Computed values

Q: What does PBE0-D3(BJ)/SMD//B3LYP-D4 give for the aqueous Si(OH)2F-OSi(OH)3 + HF2⁻ reaction (Si–O cleavage, SiO2 cluster model) (with 6 extra explicit water molecules and 1 M etchant, via an associative route) (remark: this method missed its lab check)?
A: The Gibbs free energy of the reactant complex relative to the separated reactants at 25 °C is -20.5 kJ mol⁻¹, the ΔG at 25 °C from the separated reactants to the first transition state (Si–F bond formation with hydrogen transfer) is 29.9 kJ mol⁻¹, the ΔG(INT) vs. separated reactants (adduct, 25 °C) is -1.9 kJ mol⁻¹, the Gibbs energy of the Si–O cleavage/H-transfer transition state TS2 at 25 °C relative to the reactants at infinite separation is 27.6 kJ mol⁻¹ and the ΔG of the product complex vs. separated reactants (25 °C) is -15.1 kJ mol⁻¹.

Task: estimate the ωB97M-V/SMD//B3LYP-D4 result for GeH(OH)2–SiH3 + H3O⁺(aq) (Ge–Si acid hydrolysis, SiGe cluster model) (with 3 extra water molecules treated explicitly, 1 mol L⁻¹ etchant, via a dissociative pathway) (remark: this method missed its lab check; probably too high, as the hydronium must stay beside the bond).
Answer: Gibbs free energy of the reactant complex relative to the separated reactants at 25 °C 27.1 kJ mol⁻¹, Gibbs free energy of the 1st TS referenced to reactants at infinite separation, Ge–Si bond cleavage and H transfer, T = 25 °C 211.1 kJ mol⁻¹, ΔG of INT relative to isolated reactants at 25 °C (bond broken, vacated site empty) 141.3 kJ mol⁻¹ and ΔG of the product complex vs. separated reactants (25 °C) 3.0 kJ mol⁻¹

Task: estimate the DLPNO-CCSD(T)/CBS//B3LYP-D4 plus ωB97M-V/SMD solvation result for the aqueous cleavage of the Si-O bond of Si(OH)2F-OSiH3 (a cluster model of SiO2) by F⁻ (no further explicit waters, etchant at 1 mol/L, associative path) (remark: this method missed its lab check; with so few waters the separated reactants lie too high, so the etchant seems too reactive).
Answer: Gibbs free energy of the reactant complex relative to the separated reactants at 25 °C -50.8 kJ mol⁻¹, ΔG‡(TS1) vs. separated reactants (Si–F formation, 25 °C) -30.9 kJ mol⁻¹, ΔG(INT) vs. separated reactants (adduct, 25 °C) -82.3 kJ mol⁻¹, Gibbs free energy of TS2 (Si–O bond cleavage) relative to the separated reactants at 25 °C -14.0 kJ mol⁻¹ and ΔG of the product complex vs. separated reactants (25 °C) -47.5 kJ mol⁻¹

Q: What does LC-ωPBE-D3(BJ)/SMD//B3LYP-D4 give for the aqueous cleavage of the Si-Si bond of Si(OH)3-SiH2PH2 (a cluster model of phosphorus-doped silicon) by HF (with 3 extra explicit water molecules and 1 M etchant, via an associative route) (remark: this method missed its lab check)?
A: The Gibbs free energy of the reactant complex relative to the separated reactants at 25 °C is 21.5 kJ mol⁻¹, the ΔG‡(TS1) vs. separated reactants (Si–F formation, 25 °C) is 57.3 kJ mol⁻¹, the free energy of intermediate 1 (adduct) at 25 °C with respect to the separated reactants is 41.1 kJ mol⁻¹, the free energy of the Si–Si cleavage transition state TS2 at 25 °C relative to the reactants at infinite separation is 90.2 kJ mol⁻¹, the ΔG(IM2) relative to isolated reactants (bond cleaved, new group on central atom, T = 25 °C) is 72.6 kJ mol⁻¹ and the Gibbs energy ΔG of transition state 3 (hydrogen transfer step) with respect to infinitely separated reactants at 25 °C is 69.3 kJ mol⁻¹.

Task: estimate the PBE0-D3(BJ)/SMD//B3LYP-D4 result for the reaction of F⁻ with the SiGe oxide cluster model Ge(OH)3-OSiH3 that breaks the Ge–O bond in aqueous solution (with 4 extra explicit water molecules and 1 M etchant, via an associative route) (remark: this method missed its lab check).
Answer: Gibbs free energy of the reactant complex relative to the separated reactants at 25 °C 2.0 kJ mol⁻¹, ΔG‡(TS1) vs. separated reactants (Ge–F formation, 25 °C) 24.4 kJ mol⁻¹, ΔG(INT) vs. separated reactants (adduct, 25 °C) 2.3 kJ mol⁻¹, Gibbs free energy of TS2 (Ge–O bond cleavage) relative to the separated reactants at 25 °C 51.9 kJ mol⁻¹ and ΔG of the product complex vs. separated reactants (25 °C) 11.3 kJ mol⁻¹

Q: What does r2SCAN-D4/SMD//B3LYP-D4 give for the aqueous oxidation of the Si-Si bond of SiF-Si at a corner of a ten-atom cage cut from silicon and capped with H, as on a (111) face (a cluster model of silicon) by H2SO5 (3 extra explicit H2O, preassociated etchant at 1 mol/L, concerted oxidation) (remark: this method missed its lab check)?
A: The Gibbs free energy of the reactant complex relative to the separated reactants at 25 °C is 25.2 kJ mol⁻¹, the free-energy barrier relative to infinitely separated reactants, 2 Si-O bonds form, Si-Si breaks, O-O breaks, 2 H transfers, 25 °C is 75.2 kJ mol⁻¹ and the ΔG of the product complex vs. separated reactants (25 °C) is -459.0 kJ mol⁻¹.

Q: What does r2SCAN-D4/SMD//B3LYP-D4 give for the aqueous cleavage of the Sn-O bond of Sn(CH3)(OH)2-OSn(OH)2CH3 (a cluster model of a tin-oxo resist) by HF2⁻ with NH4⁺ (with 3 extra waters treated explicitly, 1 mol L⁻¹ preassembled etchant, metal first coordinates the incoming group) (remark: this method missed its lab check; includes the metal's uptake of water; the metal may hold too few waters; forms with a further bridge, which can be much lower, were left out)?
A: The Gibbs free energy of the reactant complex relative to the separated reactants at 25 °C is -38.4 kJ mol⁻¹, the ΔG‡(TS1) vs. separated reactants (Sn–F formation, 25 °C) is -8.9 kJ mol⁻¹, the Gibbs free energy change ΔG on going from the separated reactants to the second TS (Sn–F bond formation) at 25 °C is -33.0 kJ mol⁻¹, the Gibbs free energy of the second intermediate (bond intact, new non-water ligand on the metal) relative to the separated reactants at 25 °C is -66.8 kJ mol⁻¹ and the free energy of the third transition state (2 hydrogen transfers) relative to the isolated reactants at 25 °C is -55.9 kJ mol⁻¹.

Q: What does r2SCAN-D4/SMD//B3LYP-D4 give for Si nitride Si-N scission by HF (Si(NH2)3-NH2 cluster, aqueous phase) (with 6 extra explicit water molecules and 1 M etchant, via an associative route) (remark: this method missed its lab check)?
A: The Gibbs free energy of the reactant complex relative to the separated reactants at 25 °C is -18.7 kJ mol⁻¹, the ΔG‡(TS1) vs. separated reactants (Si–F formation, 25 °C) is 6.5 kJ mol⁻¹, the ΔG(INT) vs. separated reactants (adduct, 25 °C) is -52.5 kJ mol⁻¹, the Gibbs free energy of TS2 (Si–N bond cleavage) relative to the separated reactants at 25 °C is -28.6 kJ mol⁻¹ and the ΔG of the product complex vs. separated reactants (25 °C) is -108.4 kJ mol⁻¹.